Simulation summary

1. Ca6AgGa5(100) surface (Cmmm), 7.7 Å film: GGA-PBEsol (remark: doubtful: the cells may differ in a second way, such as a distortion that only some of them made, so their differences needn't come from the stated change) mean density of states in a window of roughly ±0.2 eV centred on EF 0.673 states/eV per atom
2. Ca2Pd2Cu(100) surface (Immm), 8.5 Å film: mBEEF mean density of states in a window of roughly ±0.2 eV centred on EF 0.288 states/eV per atom
3. La3Rh4Ga2 (C2/m), (010) surface, 8.4 Å film: HSE mean density of states in a window of roughly ±0.2 eV centred on EF 0.541 states/eV per atom
4. La3Cu2 (I4/mmm), (101) surface, 7.1 Å film: r²SCAN mean density of states in a window of roughly ±0.2 eV centred on EF 1.121 states/eV per atom
5. TlFeBr3(001) surface (Pnma), 7.5 Å film: GGA-PBEsol mean density of states in a window of roughly ±0.2 eV centred on EF 0.746 states/eV per atom, spin polarization near the Fermi level -100 %, largest single-site spin moment (m_max) 3.476 μB
6. MnFe4Ni(010) surface (Amm2), 5.7 Å film: GGA-PBEsol mean density of states in a window of roughly ±0.2 eV centred on EF 1.245 states/eV per atom, spin polarization near the Fermi level -18.24 %, largest single-site spin moment (m_max) 3.791 μB
7. AuGa (Pnma), (110) surface, 6.2 Å film: LDA mean density of states in a window of roughly ±0.2 eV centred on EF 0.282 states/eV per atom
8. CeCuOTe (P4/nmm): GGA-PBEsol (remark: doubtful) mean density of states in a window of roughly ±0.2 eV centred on EF 1.621 states/eV per atom
9. Ba3Al2Sn2, (100) film, about 11 Å thick, with In for the outermost Al: HSE mean density of states in a window of roughly ±0.2 eV centred on EF 0.865 states/eV per atom
10. Sr2Cu, (110) film, about 8 Å thick, with Pd for the outermost Cu: HSE mean density of states in a window of roughly ±0.2 eV centred on EF 0.466 states/eV per atom
11. YCuP (P-6m2): WC mean density of states in a window of roughly ±0.2 eV centred on EF 0.481 states/eV per atom, mean Fermi velocity ⟨vF⟩ 4.496 10⁵ m/s
12. TaPd5Al4(101) surface (P4/mmm), 8.7 Å film: HSE mean density of states in a window of roughly ±0.2 eV centred on EF 0.349 states/eV per atom